Calculated properties

Compound & Space group & Case & Method & Calculated E$_{gap}$ [eV] \\
\hline
Se$_2$S & C2 & - & HSE06@PBE & 1.6 \\
ordered Al$_{0.5}$Ga$_{0.5}$N(100) surface & P$\bar{4}$m2 & t$_{film}$ = 7.9 Å & PBE0 & 3.8 \\
GeSc$_2$S$_4$ & I$\bar{4}$m2 & - & r2SCAN0 & 2.2 \\
ordered LiTa$_{0.5}$Nb$_{0.5}$O$_3$ & R3 & - & HSE03 & 4.7 \\